Computed values

When HI on Si-terminated tetragonal MoSi2(112) is calculated with r2SCAN+rVV10//rev-vdW-DF2 (remark: the same calculation in rev-vdW-DF2 missed its lab check on binding energies; some starts fell apart, so it may be short-lived), the harmonic Gibbs free energy of adsorption at 10 Pa and 200 °C is 0.71 eV, the harmonic Gibbs free energy of adsorption at 10 Pa and 300 °C is 0.91 eV and the harmonic Gibbs free energy of adsorption at 10 Pa and 400 °C is 1.12 eV.
We ran r2SCAN+rVV10//rev-vdW-DF2 on SiH3CH3 on the (111) surface of copper (remark: the same calculation in rev-vdW-DF2 missed its lab check on binding energies) and found that its harmonic Gibbs free energy of adsorption at 10 Pa and 200 °C is 0.36 eV, its harmonic Gibbs free energy of adsorption at 10 Pa and 300 °C is 0.59 eV and its harmonic Gibbs free energy of adsorption at 10 Pa and 400 °C is 0.82 eV.
We ran rev-vdW-DF2 on CF4 adsorbed on Rh(111) (remark: this method missed its lab check on binding energies) and found that its harmonic Gibbs free energy of adsorption at 10 Pa and 200 °C is 0.89 eV, its harmonic Gibbs free energy of adsorption at 10 Pa and 300 °C is 1.09 eV and its harmonic Gibbs free energy of adsorption at 10 Pa and 400 °C is 1.29 eV.
We ran rev-vdW-DF2 on Si-terminated HfSi(210) (lattice constants b < c < a) with adsorbed HN(CH3)2 (remark: this method missed its lab check on binding energies) and found that its harmonic Gibbs free energy of adsorption at 10 Pa and 200 °C is -0.25 eV, its harmonic Gibbs free energy of adsorption at 10 Pa and 300 °C is 0.00 eV and its harmonic Gibbs free energy of adsorption at 10 Pa and 400 °C is 0.25 eV.
When SiBr3CH3 on the (110) surface of molybdenum is calculated with optB88-vdW//rev-vdW-DF2 (remark: the same calculation in rev-vdW-DF2 missed its lab check on binding energies), the harmonic Gibbs free energy of adsorption at 10 Pa and 200 °C is 0.20 eV, the harmonic Gibbs free energy of adsorption at 10 Pa and 300 °C is 0.45 eV and the harmonic Gibbs free energy of adsorption at 10 Pa and 400 °C is 0.70 eV.
We ran r2SCAN+rVV10//rev-vdW-DF2 on Al(Me-amd)(C2H5)2 adsorbed on Al-terminated RuAl(100) (Me-amd: N,N'-dimethylacetamidinate) (remark: the same calculation in rev-vdW-DF2 missed its lab check on binding energies) and found that its harmonic Gibbs free energy of adsorption at 10 Pa and 200 °C is -0.31 eV, its harmonic Gibbs free energy of adsorption at 10 Pa and 300 °C is 0.05 eV and its harmonic Gibbs free energy of adsorption at 10 Pa and 400 °C is 0.41 eV.
When CH3 adsorbed at the Al-terminated γ-TiAl(110) surface is calculated with optB88-vdW//rev-vdW-DF2 (remark: the same calculation in rev-vdW-DF2 missed its lab check on binding energies), the harmonic Gibbs free energy of adsorption at 10 Pa and 200 °C is -0.75 eV, the harmonic Gibbs free energy of adsorption at 10 Pa and 300 °C is -0.54 eV and the harmonic Gibbs free energy of adsorption at 10 Pa and 400 °C is -0.32 eV.
We ran RPBE//rev-vdW-DF2 on CH3CH(CH3)NCHCHNC(CH2)CH3 adsorbed on NiSi(111) exposing both Ni and Si atoms (remark: the same calculation in rev-vdW-DF2 missed its lab check on binding energies) and found that its harmonic Gibbs free energy of adsorption at 10 Pa and 200 °C is -0.42 eV, its harmonic Gibbs free energy of adsorption at 10 Pa and 300 °C is -0.07 eV and its harmonic Gibbs free energy of adsorption at 10 Pa and 400 °C is 0.27 eV.
We ran optB88-vdW//rev-vdW-DF2 on CH3 on Si-terminated tetragonal WSi2(112) (remark: the same calculation in rev-vdW-DF2 missed its lab check on binding energies) and found that its harmonic Gibbs free energy of adsorption at 10 Pa and 200 °C is -1.63 eV, its harmonic Gibbs free energy of adsorption at 10 Pa and 300 °C is -1.40 eV and its harmonic Gibbs free energy of adsorption at 10 Pa and 400 °C is -1.17 eV.
We ran rev-vdW-DF2 on adsorbed HN(CH3)2 on Si-terminated CoSi2(111) (remark: this method missed its lab check on binding energies) and found that its harmonic Gibbs free energy of adsorption at 10 Pa and 200 °C is 0.07 eV, its harmonic Gibbs free energy of adsorption at 10 Pa and 300 °C is 0.33 eV and its harmonic Gibbs free energy of adsorption at 10 Pa and 400 °C is 0.58 eV.
When adsorbed Al(CH3)2Cl on Al-terminated Al3Ta(110) is calculated with rev-vdW-DF2 (remark: this method missed its lab check on binding energies), the harmonic Gibbs free energy of adsorption at 10 Pa and 200 °C is -0.13 eV, the harmonic Gibbs free energy of adsorption at 10 Pa and 300 °C is 0.15 eV and the harmonic Gibbs free energy of adsorption at 10 Pa and 400 °C is 0.43 eV.
When PF3 adsorbed on Al/Ni-terminated NiAl(110) is calculated with r2SCAN+rVV10//rev-vdW-DF2 (remark: the same calculation in rev-vdW-DF2 missed its lab check on binding energies), the harmonic Gibbs free energy of adsorption at 10 Pa and 200 °C is -0.13 eV, the harmonic Gibbs free energy of adsorption at 10 Pa and 300 °C is 0.12 eV and the harmonic Gibbs free energy of adsorption at 10 Pa and 400 °C is 0.37 eV.